HSE06 run on In3AlAs4 [P-43m], Hf(Al) center, chemically ordered alloy (remark: this method missed its lab check) finished: highest thermodynamically stable charge state = 1 e, lowest stable charge state = 0.00 e
scalar-relativistic LDA run on an isolated pair of neutral Ru and Xe atoms, lowest electronic state found, head-on collision, by centre-of-mass energy (remark: not checked against measurements) finished: minimum approach distance at an energy of 1 eV = 2.103 angstrom, minimum approach distance at an energy of 3 eV = 1.966 angstrom, minimum approach distance at an energy of 10 eV = 1.747 angstrom, minimum approach distance at an energy of 30 eV = 1.506 angstrom, minimum approach distance at an energy of 100 eV = 1.230 angstrom, minimum approach distance at an energy of 300 eV = 0.974 angstrom